{"compound": "GePbC₂", "space_group": "P3m1, #156", "system": "at 2 GPa", "method": "rev-vdW-DF2", "DOS near EF (about ±0.4 eV) [states/eV per atom]": 0.127}
{"compound": "Sc₄AsTeSeS", "space_group": "P2/m, #10", "method": "DFT (LDA)", "DOS near EF (about ±0.4 eV) [states/eV per atom]": 0.448}
{"compound": "mu-Nb6Co7", "space_group": "R-3m", "method": "AM05", "DOS near EF (about ±0.4 eV) [states/eV per atom]": 1.356, "spin polarisation in the vicinity of the Fermi level [%]": -7.92, "largest on-site spin moment [Bohr magnetons]": 1.233}
{"compound": "Au₂SnSb", "space_group": "R-3m, #166", "method": "DFT (r2SCAN)", "remark": "doubtful: the k-mesh, or the interpolation on it, may be too coarse", "DOS near EF (about ±0.4 eV) [states/eV per atom]": 0.399}
{"compound": "NaHg", "space_group": "Pm-3m", "system": "at 4 GPa", "method": "DFT (LDA)", "DOS near EF (about ±0.4 eV) [states/eV per atom]": 0.369}
{"compound": "In7N2P2Sb3", "space_group": "R3m", "method": "DFT (r2SCAN)", "DOS near EF (about ±0.4 eV) [states/eV per atom]": 0.116}
{"compound": "Co₂HfZr₂S₈", "space_group": "C2/m, #12", "method": "DFT (LDA)", "DOS near EF (about ±0.4 eV) [states/eV per atom]": 0.485}
{"compound": "CdAg₃", "space_group": "Pnma, #62", "method": "SOGGA", "DOS near EF (about ±0.4 eV) [states/eV per atom]": 0.274, "energy per atom referenced to the Pm-3m structure [meV per atom]": 9.41}
{"compound": "FePd₅Sb", "space_group": "P4/mmm, #123", "method": "mBEEF", "DOS near EF (about ±0.4 eV) [states/eV per atom]": 0.387, "largest on-site spin moment [Bohr magnetons]": 3.595}
{"compound": "ordered Ta₀.₅Nb₀.₅WCo₄", "space_group": "P3m1, #156", "system": "under uniaxial strain of -1.5% in the [1-100] direction", "method": "DFT (PBEsol)", "DOS near EF (about ±0.4 eV) [states/eV per atom]": 1.466, "strain energy [meV per atom]": 3.478, "axial stress under uniaxial loading (tensile positive) [GPa]": -6.307}
{"compound": "Ta₃VC₂P₂", "space_group": "P-3m1, #164", "method": "r2SCAN+SOC", "DOS near EF (about ±0.4 eV) [states/eV per atom]": 0.358}
{"compound": "Pt3PdTe8", "space_group": "R-3m", "system": "on the lattice of Pt3PdSe8", "method": "HSE06+D3(BJ)", "DOS near EF (about ±0.4 eV) [states/eV per atom]": 0.367}
{"compound": "W6Cu7", "space_group": "R-3m", "method": "N12", "DOS near EF (about ±0.4 eV) [states/eV per atom]": 0.722}
{"compound": "9R-BaRuO₃", "space_group": "R-3m, #166", "system": "-1% (0001) biaxial strain", "method": "MS1", "DOS near EF (about ±0.4 eV) [states/eV per atom]": 0.574}
{"compound": "Nb10Pb7", "space_group": "P-31m", "system": "-2.4% biaxial strain in the (0001) plane", "method": "AM05", "DOS near EF (about ±0.4 eV) [states/eV per atom]": 0.701}
{"compound": "Cu₂Co₂Al₇", "space_group": "C2/m, #12", "method": "DFT (PBEsol)", "DOS near EF (about ±0.4 eV) [states/eV per atom]": 0.350}
{"compound": "MgV₂ZrO₆", "space_group": "R3, #146", "system": "(10-10)-layered antiferromagnetic order", "method": "DFT (PBEsol)", "DOS near EF (about ±0.4 eV) [states/eV per atom]": 0.536, "largest on-site spin moment [Bohr magnetons]": 1.609, "energy relative to the ferromagnetically initialized configuration [meV per V atom]": 30.91}
{"compound": "YMn₂C₂", "space_group": "I4/mmm, #139", "system": "(110)-layered antiferromagnetic order", "method": "DFT (r2SCAN)", "DOS near EF (about ±0.4 eV) [states/eV per atom]": 0.787, "largest on-site spin moment [Bohr magnetons]": 0.848, "energy relative to the FM-initialized state [meV per Mn atom]": 207.6}
{"compound": "CaAuZn", "space_group": "Pnma, #62", "method": "AM05", "DOS near EF (about ±0.4 eV) [states/eV per atom]": 0.514}
{"compound": "Zr4TiTaN6", "space_group": "Amm2", "method": "SOGGA11", "DOS near EF (about ±0.4 eV) [states/eV per atom]": 0.339}
{"compound": "ordered ZnSi₀.₂₅Ge₀.₇₅As₂", "space_group": "C2, #5", "method": "DFT (r2SCAN)", "DOS near EF (about ±0.4 eV) [states/eV per atom]": 0.085}
{"compound": "MoCrW", "space_group": "P-4m2, #115", "system": "lattice fixed to that of TaCrW", "method": "DFT (PBEsol)", "DOS near EF (about ±0.4 eV) [states/eV per atom]": 1.278}
{"compound": "Nb2W2CN2", "space_group": "C2", "system": "C2 order", "method": "hybrid DFT (HSE06)", "DOS near EF (about ±0.4 eV) [states/eV per atom]": 0.258}
{"compound": "Ir₂Ga₅", "space_group": "C2/c, #15", "system": "under uniaxial strain of -1% in the [010] direction", "method": "r2SCAN+SOC", "DOS near EF (about ±0.4 eV) [states/eV per atom]": 0.173}
{"compound": "Zr₇W₆O₃₀", "space_group": "P3, #143", "system": "lattice fixed to that of Ti₇W₆O₃₀", "method": "DFT (r2SCAN)", "DOS near EF (about ±0.4 eV) [states/eV per atom]": 0.237}
{"compound": "Sc₆Zn₅Al", "space_group": "Cmmm, #65", "method": "DFT (LDA)", "DOS near EF (about ±0.4 eV) [states/eV per atom]": 0.792}
{"compound": "CuClI", "space_group": "P1", "system": "P1 order with 50% unlike pairs", "method": "DFT (r2SCAN)", "DOS near EF (about ±0.4 eV) [states/eV per atom]": 0.502}
{"compound": "V₃W₆Mo₂", "space_group": "C2/m, #12", "method": "HSEsol", "DOS near EF (about ±0.4 eV) [states/eV per atom]": 0.398}
{"compound": "Ti₅Co₆Ni", "space_group": "Immm, #71", "system": "+1.5% shear deformation between [010] and [100]", "method": "DFT (r2SCAN)", "DOS near EF (about ±0.4 eV) [states/eV per atom]": 0.738, "strain energy [meV per atom]": 0.634, "tangential stress [GPa]": 1.098}
{"compound": "TiNi4Zn2Ge", "space_group": "P4/mmm", "system": "P4/mmm order with 100% unlike pairs", "method": "optB88-vdW", "DOS near EF (about ±0.4 eV) [states/eV per atom]": 0.687}
{"compound": "ZrSnPt₃Se₁₀", "space_group": "P3m1, #156", "method": "GFN1-xTB (tight binding)", "remark": "doubtful: it relaxed to a cell whose proportions differ from the given one's by over 8%", "DOS near EF (about ±0.4 eV) [states/eV per atom]": 0.587}
{"compound": "MgNi₂O₄", "space_group": "I4₁/a, #88", "system": "nonmagnetic calculation", "method": "LDA+U", "DOS near EF (about ±0.4 eV) [states/eV per atom]": 0.656}